First-principles data

| compound | system | theory | remark | distance from the attacked Mg to the leaving O [Å] | distance from the attacked Mg to the molecule's N [Å] | distance from the molecule's N to the transferred H [Å] | distance from the leaving O to the transferred H [Å] |
|---|---|---|---|---|---|---|---|
| amorphous phase of MgSiO₃ | reaction Mg-O + NH3 → Mg-NH2 + H-O of one molecule with one Mg-O bond, one 2.19 Å bond taken as typical, Mg (attacked, 6 O neighbours) and O (leaving, 1 Si and 3 Mg neighbours at 90°, 90° and 99° to the bond), molecule at the site, pre-reaction | r2SCAN+rVV10 | a learned potential made the glass; other bonds change too | 2.21 | 3.51 | 1.02 | 4.15 |